DFT results

With r2SCAN meta-GGA, we obtain for monoclinic Rb2SrCu3F12 [C2/m] a net spin moment of 0.08 μB per atom.
With r2SCAN+rVV10, we obtain for orthorhombic BaSc2Se4 [Cmcm] an electric field gradient (EFG) Vzz at barium nuclei of 5.75 ×10²¹ V/m², an EFG asymmetry parameter η at the Ba site of 0.66, a Ba quadrupolar coupling constant CQ (absolute value) of 32.8 MHz, a highest pure quadrupole resonance frequency of barium of 17.6 MHz, an electric field gradient (EFG) Vzz at scandium nuclei of -2.89 ×10²¹ V/m² and an EFG asymmetry parameter η at the Sc site of 0.33.
With r2SCAN+U, we obtain for Tl4AcNp3O12 [C2/m] an average Bader volume of Tl of 26.4 Å^3, an average Bader volume of Ac of 20.6 Å^3, an average Bader volume of Np of 14.4 Å^3 and an average Bader volume of O of 14.3 Å^3.
Calculations on hexagonal ScZrCS [P-6m2] with r2SCAN meta-GGA yield an electric field gradient (EFG) Vzz at scandium nuclei of -0.31 ×10²¹ V/m², an EFG asymmetry parameter η at the Sc site of 0.00, a Sc quadrupolar coupling constant CQ (absolute value) of 1.66 MHz, a highest pure quadrupole resonance frequency of scandium of 0.356 MHz, an electric field gradient (EFG) Vzz at zirconium nuclei of 1.18 ×10²¹ V/m² and an EFG asymmetry parameter η at the Zr site of 0.00.